DFT results

* a-InGaZnO (In:Ga:Zn = 2:1:1), Zn atom (neighbours O at 1.94, 1.97, 2.01 and 2.17 Å; H at 1.85 Å; nearest metal Zn at 2.91 Å; 1.85 Å from the defect) at an O vacancy with one H 2.6 Å away (charge -1; as H on metal; the missing O was bonded to 1 In, 1 Ga and 2 Zn; the metals nearest to the vacant site are Ga at 1.6 Å, In at 1.7 Å, Zn at 2.2 Å, Zn at 2.3 Å and Zn at 3.6 Å): HSE06 ΔSCF on r2SCAN geometries (remark: not checked against measurements; a learned potential made the glass; metals trap two of the electrons, and in HSE06 such forms are almost never as stable as charge +1; without the cell's charged background, about 0.2 eV higher per unit of positive charge) core-level Zn 2p binding-energy shift (relative to its element's mean in the defect-free film) -0.28 eV
* amorphous Ga-Zn oxide (Ga:Zn = 1:5), Zn atom (neighbours O at 1.75 and 1.76 Å; nearest metal Zn at 2.78 Å; 2.42 Å from the defect) at an O vacancy (charge +2; the missing O was bonded to 4 Zn; nearest metals Zn at 2.3 Å, Zn at 2.4 Å, Zn at 2.6 Å, Zn at 3.3 Å and Zn at 3.4 Å): LAK ΔSCF on r2SCAN geometries (remark: not checked against measurements; a learned potential made the glass; without the cell's charged background, about 0.2 eV higher per unit of positive charge) core-level Zn 2p binding-energy shift (relative to its element's mean in the defect-free film) 1.87 eV
* amorphous In-Ga-Zn oxide (In:Ga:Zn = 1:1:4), Zn atom (neighbours O at 1.94 and 1.95 Å; H at 1.75 Å; nearest metal Zn at 2.67 Å; 1.56 Å from the defect) at an O vacancy holding one H (charge -1; as H on metal; the missing O was bonded to 1 In and 2 Zn; nearest metals Zn at 1.6 Å, Zn at 1.8 Å, In at 1.8 Å, In at 2.8 Å and Zn at 2.8 Å): r2SCAN ΔSCF (remark: not checked against measurements; a learned potential made the glass; metals trap two of the electrons, and in HSE06 such forms are almost never as stable as charge +1; without the cell's charged background, about 0.2 eV higher per unit of positive charge) core-level Zn 2p binding-energy shift (relative to its element's mean in the defect-free film) 0.40 eV
* amorphous In-Ga-Zn oxide (In:Ga:Zn = 2:1:2), Zn atom (neighbours O at 1.85, 1.94, 2.02 and 2.04 Å; nearest metal Zn at 2.84 Å; 2.36 Å from the defect) at an O vacancy (charge +2; the missing O was bonded to 1 In, 1 Ga and 2 Zn; nearest metals Ga at 2.1 Å, Zn at 2.4 Å, In at 2.6 Å, Zn at 2.8 Å and In at 3.1 Å): r2SCAN ΔSCF (remark: not checked against measurements; a learned potential made the glass; includes a lasting rearrangement of the glass; without the cell's charged background, about 0.2 eV higher per unit of positive charge) core-level Zn 2p binding-energy shift (relative to its element's mean in the defect-free film) 0.26 eV
* Ga-Zn-O in the amorphous phase (Ga:Zn at. ratio 5:1), Zn atom (with a share of the trapped electrons; neighbours O at 2.00, 2.08 and 2.18 Å; nearest metal Ga at 2.51 Å; 2.6 Å from the defect) at interstitial H (charge -1; as a hydroxyl; nearest metals Ga at 2.4 Å, Ga at 2.6 Å, Zn at 2.6 Å, Ga at 2.7 Å and Zn at 2.9 Å): LAK ΔSCF on r2SCAN geometries (remark: not checked against measurements; a learned potential made the glass; metals trap two of the electrons; includes a lasting rearrangement of the glass; without the cell's charged background, about 0.2 eV higher per unit of positive charge) core-level Zn 2p binding-energy shift (relative to its element's mean in the defect-free film) 0.77 eV
* Ga-Zn-O in the amorphous phase (Ga:Zn at. ratio 1:2), Zn atom (with a share of the trapped electrons; neighbours O at 1.94 and 1.97 Å; nearest metal Zn at 2.37 Å; 2.89 Å from the defect) at interstitial H (charge -1; as a hydroxyl; nearest metals Ga at 2.4 Å, Zn at 2.4 Å, Zn at 2.5 Å, Zn at 2.6 Å and Zn at 2.7 Å): HSE06 ΔSCF on r2SCAN geometries (remark: not checked against measurements; a learned potential made the glass; metals trap two of the electrons, and in HSE06 such forms are almost never as stable as charge +1; without the cell's charged background, about 0.2 eV higher per unit of positive charge) core-level Zn 2p binding-energy shift (relative to its element's mean in the defect-free film) -0.17 eV
* amorphous In-Ga-Zn oxide (In:Ga:Zn = 2:3:1), Zn atom (neighbours O at 1.94, 1.99, 2.02 and 2.08 Å; nearest metal Ga at 3.08 Å; 3.8 Å from the defect) at an O vacancy (charge +2; the missing O was bonded to 1 In, 2 Ga and 1 Zn; nearest metals In at 2.0 Å, Ga at 2.0 Å, Zn at 2.2 Å, Ga at 2.4 Å and Ga at 3.4 Å): r2SCAN ΔSCF (remark: not checked against measurements; a learned potential made the glass; includes a lasting rearrangement of the glass; without the cell's charged background, about 0.2 eV higher per unit of positive charge) core-level Zn 2p binding-energy shift (relative to its element's mean in the defect-free film) 0.15 eV
* a-InGaZnO (In:Ga:Zn = 2:1:3), Zn atom (with a share of the trapped electrons; neighbours O at 2.01, 2.05 and 2.09 Å; nearest metal In at 2.77 Å; 3.52 Å from the defect) at interstitial H (charge -1; as a hydroxyl; nearest metals Zn at 2.5 Å, In at 2.5 Å, Zn at 2.5 Å, Zn at 2.6 Å and In at 2.7 Å): HSE06 ΔSCF on r2SCAN geometries (remark: not checked against measurements; a learned potential made the glass; it may ionize in a larger cell; metals trap two of the electrons, and in HSE06 such forms are almost never as stable as charge +1; without the cell's charged background, about 0.2 eV higher per unit of positive charge) core-level Zn 2p binding-energy shift (relative to its element's mean in the defect-free film) -0.48 eV
* In-Zn-O in the amorphous phase (In:Zn at. ratio 1:3), Zn atom (with a share of the trapped electrons; neighbours O at 1.88, 1.97 and 2.13 Å; nearest metal In at 2.50 Å; 1.91 Å from the defect) at an O vacancy with one H 3.4 Å away (charge -1; as H on metal; the missing O was bonded to 4 Zn; the metals nearest to the vacant site are In at 1.8 Å, Zn at 1.9 Å, Zn at 1.9 Å, Zn at 2.7 Å and Zn at 3.1 Å): r2SCAN ΔSCF (remark: not checked against measurements; a learned potential made the glass; it may ionize in a larger cell; metals trap two of the electrons, and in HSE06 such forms are almost never as stable as charge +1; without the cell's charged background, about 0.2 eV higher per unit of positive charge) core-level Zn 2p binding-energy shift (relative to its element's mean in the defect-free film) 0.07 eV
* amorphous In-Zn oxide (In:Zn = 1:1), Zn atom (neighbours O at 1.93, 1.97 and 2.00 Å; H at 1.68 Å; nearest metal Zn at 2.77 Å; 1.68 Å from the defect) at an O vacancy holding one H (charge +1; as H on metal; the missing O was bonded to 1 In and 2 Zn; nearest metals Zn at 1.7 Å, Zn at 1.9 Å, In at 2.2 Å, Zn at 3.3 Å and Zn at 3.5 Å): r2SCAN ΔSCF (remark: not checked against measurements; a learned potential made the glass; without the cell's charged background, about 0.2 eV higher per unit of positive charge) core-level Zn 2p binding-energy shift (relative to its element's mean in the defect-free film) 1.01 eV
* a-InGaZnO (In:Ga:Zn = 1:1:2), metal with a share of the trapped electrons at an O vacancy holding one H (charge -1; with two electrons trapped on metals): HSE06 ΔSCF on r2SCAN geometries (remark: not checked against measurements; a learned potential made the glass; without the cell's charged background, about 0.2 eV higher per unit of positive charge; most sites may ionize in a larger cell; some sites include a lasting rearrangement of the glass; most sites are probably less stable than at charge +1) core-level Zn 2p binding-energy shift (relative to its element's mean in the defect-free film, mean over 14 sites where that is Zn) -0.06 eV, core-level Zn 2p binding-energy shift (relative to its element's mean in the defect-free film, lowest of 14 sites where that is Zn) -0.49 eV, core-level Zn 2p binding-energy shift (relative to its element's mean in the defect-free film, highest of 14 sites where that is Zn) 0.62 eV
* a-InGaZnO (In:Ga:Zn = 1:2:1), Zn atom (neighbours O at 1.85, 1.90 and 2.00 Å; nearest metal Zn at 2.82 Å; 2.08 Å from the defect) at an O vacancy (charge +2; the missing O was bonded to 2 Ga and 1 Zn; nearest metals Zn at 2.1 Å, Ga at 2.3 Å, Ga at 2.9 Å, Ga at 3.0 Å and Zn at 3.7 Å): HSE06 ΔSCF on r2SCAN geometries (remark: not checked against measurements; a learned potential made the glass; without the cell's charged background, about 0.2 eV higher per unit of positive charge) core-level Zn 2p binding-energy shift (relative to its element's mean in the defect-free film) 0.88 eV
* In-Zn-O in the amorphous phase (In:Zn at. ratio 1:5), Zn atom (with a share of the trapped electrons; neighbours O at 1.96, 2.03 and 2.24 Å; nearest metal Zn at 2.52 Å; 1.94 Å from the defect) at an O vacancy holding one H (charge -1; as H on metal; the missing O was bonded to 1 In and 3 Zn; nearest metals Zn at 1.7 Å, Zn at 1.9 Å, In at 2.1 Å, Zn at 2.6 Å and Zn at 2.9 Å): r2SCAN ΔSCF (remark: not checked against measurements; a learned potential made the glass; it may ionize in a larger cell; metals trap two of the electrons, and in HSE06 such forms are almost never as stable as charge +1; without the cell's charged background, about 0.2 eV higher per unit of positive charge) core-level Zn 2p binding-energy shift (relative to its element's mean in the defect-free film) -0.42 eV
* In-Zn-O in the amorphous phase (In:Zn at. ratio 2:1), Zn atom (neighbours O at 1.93, 1.99 and 2.04 Å; H at 1.62 Å; nearest metal Zn at 2.81 Å; 1.62 Å from the defect) at an O vacancy holding one H (charge +1; as H on metal; the missing O was bonded to 2 In and 2 Zn; nearest metals Zn at 1.8 Å, Zn at 2.0 Å, In at 2.1 Å, In at 3.0 Å and In at 3.7 Å): LAK ΔSCF on r2SCAN geometries (remark: not checked against measurements; a learned potential made the glass; includes a lasting rearrangement of the glass; without the cell's charged background, about 0.2 eV higher per unit of positive charge) core-level Zn 2p binding-energy shift (relative to its element's mean in the defect-free film) 0.44 eV
* β-Ga2O3 (C2/m), Sn on Ga's site next to Zn on Ga's site, charge 0, on the Ga site with 6 O at 1.94 to 2.07 Å, atom: Zn with 6 O at 1.99 to 2.27 Å, part of the defect: PBEsol ΔSCF on r2SCAN geometries (remark: such values missed their lab check, which had only other elements) core-level Zn 2p binding-energy shift (relative to Zn on Ga's site at charge -1) 0.45 eV
* amorphous Ga-Zn oxide (Ga:Zn = 1:1), Zn atom (neighbours O at 1.92, 2.00 and 2.06 Å; H at 1.59 Å; nearest metal Ga at 2.83 Å; 1.59 Å from the defect) at an O vacancy holding two H (charge 0; as two H on metals; the missing O was bonded to 2 Ga and 1 Zn; nearest metals Ga at 1.8 Å, Ga at 1.9 Å, Zn at 2.4 Å, Zn at 2.6 Å and Ga at 3.4 Å): HSE06 ΔSCF on r2SCAN geometries (remark: not checked against measurements; a learned potential made the glass; includes a lasting rearrangement of the glass) core-level Zn 2p binding-energy shift (relative to its element's mean in the defect-free film) 0.46 eV
* wurtzite AlN (P63mc), Ga on Al's site next to Zn on Al's site, charge -1, atom: Zn with 4 N at 2.01 to 2.03 Å, part of the defect: HSE06 ΔSCF on r2SCAN geometries (remark: such values missed their lab check, which had only other elements) core-level Zn 2p binding-energy shift (relative to Zn on Al's site at charge -1) -0.01 eV
* amorphous In-Zn oxide (In:Zn = 1:2), Zn atom (neighbours O at 1.95, 1.96 and 2.02 Å; H at 1.62 Å; nearest metal Zn at 2.65 Å; 1.62 Å from the defect) at an O vacancy holding one H (charge -1; as H on metal; the missing O was bonded to 3 Zn; nearest metals Zn at 1.7 Å, Zn at 1.7 Å, Zn at 2.8 Å, Zn at 3.1 Å and In at 3.1 Å): LAK ΔSCF on r2SCAN geometries (remark: not checked against measurements; a learned potential made the glass; it may ionize in a larger cell; metals trap two of the electrons, and in HSE06 such forms are almost never as stable as charge +1; includes a lasting rearrangement of the glass; without the cell's charged background, about 0.2 eV higher per unit of positive charge) core-level Zn 2p binding-energy shift (relative to its element's mean in the defect-free film) 0.14 eV
* a-InGaZnO (In:Ga:Zn = 3:1:1), Zn atom (neighbours O at 1.94, 1.97, 2.05 and 2.49 Å; H at 1.73 Å; nearest metal Ga at 2.87 Å; 1.73 Å from the defect) at an O vacancy holding two H (charge 0; as two H on metals; the missing O was bonded to 2 In and 1 Ga; nearest metals In at 1.8 Å, Ga at 2.0 Å, In at 2.9 Å, Zn at 3.1 Å and In at 3.3 Å): r2SCAN ΔSCF (remark: not checked against measurements; a learned potential made the glass; includes a lasting rearrangement of the glass) core-level Zn 2p binding-energy shift (relative to its element's mean in the defect-free film) 0.05 eV
* a-InGaZnO (In:Ga:Zn = 5:1:3), metal atom (of those within 4 Å) whose 1s level changes most at an O vacancy (charge +2): r2SCAN ΔSCF (remark: not checked against measurements; a learned potential made the glass; without the cell's charged background, about 0.2 eV higher per unit of positive charge; most sites include a lasting rearrangement of the glass) core-level Zn 2p binding-energy shift (relative to its element's mean in the defect-free film, mean over 13 sites where that is Zn) 0.44 eV, core-level Zn 2p binding-energy shift (relative to its element's mean in the defect-free film, lowest of 13 sites where that is Zn) -0.60 eV, core-level Zn 2p binding-energy shift (relative to its element's mean in the defect-free film, highest of 13 sites where that is Zn) 1.23 eV, core-level Zn 2p binding-energy shift (relative to its element's mean in the defect-free film, mean over the 6 sites where it's bonded to 3 O) 0.89 eV, core-level Zn 2p binding-energy shift (relative to its element's mean in the defect-free film, mean over the 6 sites where it's bonded to 4 O) 0.09 eV
* amorphous In-Ga-Zn oxide (In:Ga:Zn = 5:1:6), Zn atom (neighbours O at 1.94, 1.99 and 2.14 Å; H at 1.58 Å; nearest metal Zn at 2.77 Å; 1.58 Å from the defect) at an O vacancy with one H 3.7 Å away (charge -1; as H on metal; the missing O was bonded to 2 In and 2 Zn; the metals nearest to the vacant site are Zn at 1.8 Å, In at 2.0 Å, Zn at 2.3 Å, In at 2.7 Å and In at 3.4 Å): r2SCAN ΔSCF (remark: not checked against measurements; a learned potential made the glass; it may ionize in a larger cell; metals trap two of the electrons, and in HSE06 such forms are almost never as stable as charge +1; without the cell's charged background, about 0.2 eV higher per unit of positive charge) core-level Zn 2p binding-energy shift (relative to its element's mean in the defect-free film) 0.08 eV
* amorphous Al2O3 film on amorphous InGaZn4O7, Zn atom (bonded to 4 O at 1.91 to 2.15 Å; 2.1 Å from the defect's centre; 0.1 Å into the amorphous Al2O3 from the interface) at an O vacancy (charge +2; 1.0 Å into the amorphous InGaZn4O7 from the interface) in a stack: PBEsol ΔSCF on HSE06 geometries (remark: atoms' shifts narrowly missed their lab check; one small model of the interface; includes a wider rearrangement of the stack) core-level Zn 2p binding-energy shift (relative to the same atom without the defect) 0.93 eV, initial-state part of the Zn 2p shift (relative to the same atom without the defect) 0.90 eV, final-state (screening) part of the Zn 2p shift (relative to the same atom without the defect) 0.03 eV
* a-InGaZnO (In:Ga:Zn = 3:2:1), Zn atom (neighbours O at 1.91, 1.91 and 2.09 Å; H at 1.64 Å; nearest metal Zn at 3.05 Å; 1.64 Å from the defect) at interstitial H (charge -1; as H on metal; nearest metals Zn at 1.6 Å, In at 1.9 Å, In at 2.8 Å, Ga at 3.1 Å and In at 3.4 Å): LAK ΔSCF on r2SCAN geometries (remark: not checked against measurements; a learned potential made the glass; usually not the lowest form at this charge; includes a lasting rearrangement of the glass; without the cell's charged background, about 0.2 eV higher per unit of positive charge) core-level Zn 2p binding-energy shift (relative to its element's mean in the defect-free film) -0.08 eV
* zinc-blende ZnSe (F-43m), vacancy of Se next to a vacancy of Se, charge +2, atom: Zn with 2 Zn at 2.57 to 3.28 Å and 2 Se at 2.58 to 2.75 Å, part of the defect: r2SCAN ΔSCF (remark: such values missed their lab check, which had only other elements) core-level Zn 2p binding-energy shift (relative to the perfect crystal) 0.73 eV, initial-state part of the Zn 2p shift (relative to the perfect crystal) 0.68 eV, final-state (screening) part of the Zn 2p shift (relative to the perfect crystal) 0.05 eV
* amorphous In-Ga-Zn oxide (In:Ga:Zn = 10:1:1), Zn atom (neighbours O at 1.91, 1.98, 2.00 and 2.10 Å; nearest metal In at 3.00 Å), defect-free, quenched sample 7: r2SCAN ΔSCF (remark: not checked against measurements; a learned potential made the glass) core-level Zn 2p binding-energy shift (relative to its element's mean in the defect-free film) 0.05 eV
* amorphous In-Ga-Zn oxide (In:Ga:Zn = 1:3:6), Zn atom (neighbours O at 1.98, 2.03, 2.13 and 2.39 Å; H at 1.69 Å; nearest metal Zn at 2.84 Å; 1.69 Å from the defect) at interstitial H (charge -1; as H on metal; nearest metals Zn at 1.7 Å, Zn at 1.9 Å, Zn at 2.0 Å, Zn at 3.1 Å and Zn at 3.4 Å): r2SCAN ΔSCF (remark: not checked against measurements; a learned potential made the glass; usually not the lowest form at this charge; includes a lasting rearrangement of the glass; without the cell's charged background, about 0.2 eV higher per unit of positive charge) core-level Zn 2p binding-energy shift (relative to its element's mean in the defect-free film) 0.35 eV
* InGaZnO4 (amorphous, quench rate = 270 K/ps), Zn atom (neighbours O at 1.93, 1.95, 2.11 and 2.16 Å; nearest metal Ga at 2.98 Å; 3.5 Å from the defect) at an O vacancy (charge +2; the missing O was bonded to 1 In and 2 Ga; nearest metals Ga at 2.0 Å, In at 2.1 Å, In at 2.8 Å, Ga at 3.0 Å and Ga at 3.1 Å): LAK ΔSCF on r2SCAN geometries (remark: not checked against measurements; a learned potential made the glass; without the cell's charged background, about 0.2 eV higher per unit of positive charge) core-level Zn 2p binding-energy shift (relative to its element's mean in the defect-free film) 1.01 eV
* a-InGaZnO (In:Ga:Zn = 1:4:1), Zn atom (neighbours O at 2.00, 2.01 and 2.06 Å; H at 1.64 Å; nearest metal Ga at 2.74 Å; 1.64 Å from the defect) at interstitial H (charge -1; as H on metal; nearest metals Zn at 1.6 Å, Ga at 1.8 Å, Ga at 2.4 Å, Ga at 2.8 Å and Ga at 2.9 Å): HSE06 ΔSCF on r2SCAN geometries (remark: not checked against measurements; a learned potential made the glass; usually not the lowest form at this charge; includes a lasting rearrangement of the glass; without the cell's charged background, about 0.2 eV higher per unit of positive charge) core-level Zn 2p binding-energy shift (relative to its element's mean in the defect-free film) 0.53 eV
* bixbyite In2O3 (#206), substitutional Zn on the In site paired with substitutional Si on the In site (Zn_In–Si_In), charge 0, on the In site with 6 O at 2.13 to 2.23 Å, atom: Zn with 5 O at 2.02 to 2.19 Å, part of the defect: r2SCAN ΔSCF (remark: such values missed their lab check, which had only other elements) core-level Zn 2p binding-energy shift (relative to Zn on In's site at charge -1) 0.64 eV, initial-state part of the Zn 2p shift (relative to Zn on In's site at charge -1) 0.71 eV, final-state (screening) part of the Zn 2p shift (relative to Zn on In's site at charge -1) -0.07 eV
* amorphous In-Ga-Zn oxide (In:Ga:Zn = 1:3:2), metal atom (of those within 4 Å) whose 1s level changes most at an O vacancy (charge +2): LAK ΔSCF on r2SCAN geometries (remark: not checked against measurements; a learned potential made the glass; without the cell's charged background, about 0.2 eV higher per unit of positive charge; some sites include a lasting rearrangement of the glass) core-level Zn 2p binding-energy shift (relative to its element's mean in the defect-free film, mean over 13 sites where that is Zn) 0.30 eV, core-level Zn 2p binding-energy shift (relative to its element's mean in the defect-free film, lowest of 13 sites where that is Zn) -0.62 eV, core-level Zn 2p binding-energy shift (relative to its element's mean in the defect-free film, highest of 13 sites where that is Zn) 1.25 eV, core-level Zn 2p binding-energy shift (relative to its element's mean in the defect-free film, mean over the 4 sites where it's bonded to 3 O) 0.75 eV, core-level Zn 2p binding-energy shift (relative to its element's mean in the defect-free film, mean over the 7 sites where it's bonded to 4 O) 0.02 eV